| compound | system | method | remark | shortest F-Ru distance (adsorbate F, surface Ru) [Å] | F-H bond length of the adsorbed species [Å] |
|---|---|---|---|---|---|
| HF* on CsCl-structured RuSi(110), Ru/Si-terminated, precovered with 10.3 F nm⁻² | 0.97 nm² cell | rev-vdW-DF2 | the surface itself rearranges; the layer rearranges into a lower form than its reference; the layer has a lower arrangement that the search missed; the search may have missed a lower arrangement of the layer; may include a further rebuilding of the surface; the layer is metastable | 2.33 | 0.97 |